Calculated properties

Within HSE06 (partly with r²SCAN force constants) + T-matrix and Boltzmann transport, La at a substitutional site (La_{C}) in diamond (carbon) (neutral charge state with 1 unpaired electron) (remark: the same calculation in r2SCAN missed its lab check; leaves out scattering by the defect's spin or reorientation; rough, as its electronic state depends on the k-points; the force constants are rough) is found to have a number density of defects degrading the 300 K lattice thermal conductivity by 10% of 9e+17 cm^-3 and a number density of defects degrading the 300 K lattice thermal conductivity by 50% of 1.2e+19 cm^-3.
An N atom (in C6H18N3O3Ti; bonded to 2 C and Ti; one of 3 alike) of the adsorbed product of the step O-Ti(NMe2)3* + O3 → O-Ti(NMe2)2(NMeCH2-OOOH)* (earlier: Ti(NMe2)4 binds at O-H and loses NMe2 as HNMe2) on hydroxylated anatase TiO2 (001) facet with 4.7 singly coordinated OH groups per nm² (at a coverage of 0.78/nm²) was studied in PBEsol ΔSCF on r²SCAN+rVV10 geometries (remark: its lab check passed, but had no case like this; the real surface's full reconstruction is left out; the product may have lower forms), where its binding energy Eb of the nitrogen 1s level with respect to the vacuum level of the surface without adsorbates (calibrated to one measured line) equals 403.41 eV.
One H2O molecule in non-crystalline GeO2 (at one cell's bottleneck, in a ring of 11 Ge and 11 O atoms, centred 2.18 Å from the nearest atom of the undisturbed glass, closest contact H to O 1.89 Å, at the transition state) was studied in r²SCAN+rVV10 (remark: a learned potential made the glass), where its 7th highest harmonic frequency of the guest (host atoms fixed) equals 270 cm⁻¹ and its 8th highest harmonic frequency of the guest (host atoms fixed) equals 170 cm⁻¹.
Migration of the Os interstitial in tungsten hemicarbide in No. 162 was studied in DFT-r2SCAN (remark: not checked against measurements), where its migration barrier within the (001) plane equals 0.52 eV, its migration barrier in all three dimensions equals 1.57 eV and its highest saddle-point energy along the Os diffusion path relative to bulk Os equals 6.62 eV.
Within r²SCAN with semicore states, a Zn atom (bonded to 5 O at 1.92 to 2.46 Å) in amorphous mixed oxide of indium, gallium and zinc in the atomic proportions 3:2:1 (quenched sample no. 4, free of defects) (remark: such values missed their lab check; a learned potential made the glass) is found to have a ⁶⁷Zn NMR quadrupolar coupling parameter C_Q of -28.5 MHz.
Within HISS, interstitial Ru (Ru_{i}) in diamond cubic elemental silicon in No. 227 (spin state with total moment 1 μB for defect charge +1 and 2 μB for defect charge 0) (remark: such values missed their lab check) is found to have an E_rel (q = +1, from the q = 0 geometry) of 0.04 eV, a Huang–Rhys factor S for relaxation in charge state +1 from the geometry of charge state 0 of 1.6, a ħΩ (charge +1, +1/0 configuration coordinate) of 23 meV, an E_rel (q = 0, from the q = +1 geometry) of 0.04 eV, a Huang–Rhys factor S for relaxation in charge state 0 from the geometry of charge state +1 of 1.6 and a ħΩ (charge 0, +1/0 configuration coordinate) of 23 meV.
gaseous Si(OH)(OtBu) (name: (tert-butoxo)(hydroxo)silicon) was studied in G0W0@ωB97X-D3(BJ)//ωB97X-D3(BJ), where its binding energy of the occupied level numbered 7 from the HOMO, degenerate sets counted once equals 14.2 eV, its binding energy of the occupied level numbered 8 from the HOMO, degenerate sets counted once equals 14.3 eV, its binding energy of the occupied level numbered 9 from the HOMO, degenerate sets counted once equals 14.4 eV, its binding energy of the occupied level numbered 10 from the HOMO, degenerate sets counted once equals 15.6 eV, its binding energy of the occupied level numbered 11 from the HOMO, degenerate sets counted once equals 16.5 eV and its binding energy of the occupied level numbered 12 from the HOMO, degenerate sets counted once equals 18.0 eV.
the aqueous-phase hydrolysis of the Ti-O linkage by H3O⁺ in the Ti(OH)3-OTi(OH)3 cluster representing TiO2 (2 additional explicit water molecules, 1 M etchant, hydrolysis) was studied in B3LYP-D4/C-PCM (remark: this method missed its lab check; the metal has fewer neighbors than in many solids, so may react far more easily than its film; the metal may hold too few waters; ωB97M-V's barriers on metals are below measured ones; forms with a further bridge, which can be much lower, were left out), where its Gibbs free energy rise ΔG (25 °C, between the two barrier-defining points of ωB97M-V) equals 41.9 kJ mol⁻¹.
the reaction Rh(acac)(cod)* → Rh(cod)* + acac* on Rh(111) precovered with 7.6 O per nm² (1.57 nm² cell, acac: acetylacetonate, cod: 1,5-cyclooctadiene) was studied in harmonic transition-state theory on RPBE//rev-vdW-DF2 (remark: the layer rearranges into a higher form than its reference, and a lower one may exist; the layer has a lower arrangement that the search missed; the search may have missed a lower arrangement of the layer; may be too fast, as any rise to the separated fragments isn't counted; the reactant is unbound in this method, so this means little), where its log10 k_fwd (s⁻¹) at 200 °C equals 0.0, its log10 k_fwd (s⁻¹) at 300 °C equals 2.3 and its log10 k_fwd (s⁻¹) at 400 °C equals 4.0.
The reaction Hf* + 4 F* + 3 Si(CH3)3(OCH3)(g) → HfF(OCH3)3(g) + 3 SiF(CH3)3(g) at the added Hf atom (originally bonded to 6 F) on HfF4(100) with an extra HfF4 formula unit (1.52 nm² surface cell) was studied in ωB97M-V//r²SCAN+rVV10 (remark: r2SCAN+rVV10 missed its lab check on which materials etch), where its total reaction energy per atom removed equals 1.85 eV.
The H-H pair (H_{i}–H_{i}) in zinc-blende boron nitride (charge 0, C3v symmetry, atom: the defect's H nearest to B, with 1 B as neighbours) was studied in DFT-r2SCAN, where its single-atom spring constant k_max along the stiffest direction with all other atoms clamped equals 37.2 eV/Å², its on-site force constant along the intermediate principal axis (all other atoms fixed) equals 12.4 eV/Å², its minimum principal value of the onsite force-constant tensor Φii (all other atoms clamped) equals 12.2 eV/Å² and its ΔZPE (H − D, harmonic approximation) equals 121 meV.
Within r²SCAN+rVV10, the band of the rock of CH3 bonded to N (mixed with the antisymmetric deformation of CH3 bonded to N; the highest in wavenumber of 3 such; 3 modes per cell) at the reacting site after the step La-O-H* + Hf(NMe2)4 → La-O-Hf(NMe2)3* + HNMe2 (earlier: LaCp3 binds at O-H and loses Cp as CpH, then H2O replaces the grafted group's Cp with OH, releasing CpH (twice)) on low-cristobalite SiO2(101) (single-silanol coverage: 4.9 nm⁻²) (cell area 1.6 nm²) (remark: other bonds also changed, which the equation doesn't show; the product may have lower forms) is found to have a portion of the band attributable to the stated motion of 68 %.